First-principles data

At the DFT (r2SCAN) level, an O atom (bonded to 2 In and 2 Zn; 3.48 Å from the defect) at an O vacancy holding one H (charge +1; as H on metal; the missing O was bonded to 2 In and 2 Zn; nearest metals Zn at 2.0 Å, In at 2.1 Å, Zn at 2.1 Å, In at 2.5 Å and Zn at 2.9 Å) in amorphous In-Zn oxide (In:Zn = 1:2) (remark: not checked against measurements; a learned potential made the glass; without the cell's charged background, about 0.2 eV higher per unit of positive charge; with the core hole its sign may differ) shows a ΔEB(O 1s, initial state) with respect to the pristine-film O average of 0.25 eV and a defect-induced initial-state shift in the O 1s binding energy of the same atom of -0.18 eV.
At the DFT (r2SCAN) level, an O atom (bonded to 1 In and 2 Ga; 3.09 Å from the defect) at interstitial H (charge +1; as a hydroxyl; nearest metals Ga at 2.4 Å, Zn at 2.7 Å, In at 2.7 Å, Ga at 2.8 Å and In at 3.2 Å) in amorphous In-Ga-Zn-O (In:Ga:Zn = 3:2:1) (remark: not checked against measurements; a learned potential made the glass; without the cell's charged background, about 0.2 eV higher per unit of positive charge; with the core hole its sign may differ) shows a ΔEB(O 1s, initial state) with respect to the pristine-film O average of 0.68 eV and a defect-induced initial-state shift in the O 1s binding energy of the same atom of 0.15 eV.
According to DFT (r2SCAN), an O atom (bonded to 2 In and 1 Ga; 3.83 Å from the defect) at interstitial H (charge -1; as H on metal; nearest metals Ga at 1.8 Å, In at 1.9 Å, In at 3.0 Å, In at 3.6 Å and In at 3.7 Å) in amorphous InGaO_x (In/Ga = 1/1) (remark: not checked against measurements; a learned potential made the glass; usually not the lowest form at this charge; includes a lasting rearrangement of the glass; without the cell's charged background, about 0.2 eV higher per unit of positive charge; with the core hole its sign may differ) has a ΔEB(O 1s, initial state) with respect to the pristine-film O average of -0.16 eV and a defect-induced initial-state shift in the O 1s binding energy of the same atom of -0.12 eV.
According to DFT (r2SCAN), an O atom (of a hydroxyl; neighbours Ga at 1.89 Å (which has 4 O), Ga at 1.90 Å (4 O); H at 0.991 Å; 0.99 Å from the defect) at interstitial H (charge +1; as a hydroxyl; nearest metals Ga at 2.4 Å, Ga at 2.5 Å, Ga at 2.7 Å, Ga at 3.1 Å and Ga at 3.4 Å) in amorphous Ga-Zn oxide (Ga:Zn = 5:1) (remark: not checked against measurements; a learned potential made the glass; includes a lasting rearrangement of the glass; without the cell's charged background, about 0.2 eV higher per unit of positive charge; with the core hole its sign may differ) has a ΔEB(O 1s, initial state) with respect to the pristine-film O average of 1.26 eV and a defect-induced initial-state shift in the O 1s binding energy of the same atom of 1.06 eV.
According to DFT (r2SCAN), an O atom (bonded to 3 In and 2 Zn; 3.61 Å from the defect) at interstitial H (charge -1; as H on metal; nearest metals In at 1.8 Å, Zn at 2.2 Å, Zn at 2.5 Å, In at 2.7 Å and In at 3.0 Å) in amorphous InZnO_x (In/Zn = 2/1) (remark: not checked against measurements; a learned potential made the glass; usually not the lowest form at this charge; includes a lasting rearrangement of the glass; without the cell's charged background, about 0.2 eV higher per unit of positive charge; with the core hole its sign may differ) has a ΔEB(O 1s, initial state) with respect to the pristine-film O average of -0.03 eV and a defect-induced initial-state shift in the O 1s binding energy of the same atom of 0.25 eV.
According to DFT (r2SCAN), an O atom (bonded to 3 In and 1 Ga; 2.58 Å from the defect) at an O vacancy (charge 0; the missing O was bonded to 1 In and 2 Ga; nearest metals Ga at 1.5 Å, In at 1.9 Å, Ga at 2.4 Å, In at 3.2 Å and Ga at 3.6 Å) in amorphous InGaO_x (In/Ga = 1/2) (remark: not checked against measurements; a learned potential made the glass; with the core hole its sign may differ) has a ΔEB(O 1s, initial state) with respect to the pristine-film O average of 0.09 eV and a defect-induced initial-state shift in the O 1s binding energy of the same atom of 0.06 eV.
According to DFT (r2SCAN), an O atom (bonded to 1 In, 2 Ga and 1 Zn; to 1 In and 2 Ga without the defect; 3.64 Å from the defect) at an O vacancy (charge +2; the missing O was bonded to 2 Ga and 1 Zn; nearest metals Ga at 2.0 Å, Zn at 2.1 Å, Zn at 2.7 Å, Ga at 3.2 Å and Ga at 3.2 Å) in amorphous In-Ga-Zn-O (In:Ga:Zn = 2:3:1) (remark: not checked against measurements; a learned potential made the glass; includes a lasting rearrangement of the glass; without the cell's charged background, about 0.2 eV higher per unit of positive charge; with the core hole its sign may differ) has a ΔEB(O 1s, initial state) with respect to the pristine-film O average of 0.49 eV and a defect-induced initial-state shift in the O 1s binding energy of the same atom of 0.48 eV.
At the DFT (r2SCAN) level, an O atom (bonded to 1 In, 1 Ga and 1 Zn; 3.25 Å from the defect) at an O vacancy (charge 0; the missing O was bonded to 1 In, 1 Ga and 2 Zn; nearest metals Zn at 1.7 Å, In at 1.7 Å, Zn at 1.8 Å, Ga at 2.4 Å and Ga at 3.6 Å) in amorphous In-Ga-Zn oxide (In:Ga:Zn = 1:4:1) (remark: not checked against measurements; a learned potential made the glass; with the core hole its sign may differ) shows a ΔEB(O 1s, initial state) with respect to the pristine-film O average of -0.46 eV and a defect-induced initial-state shift in the O 1s binding energy of the same atom of -0.12 eV.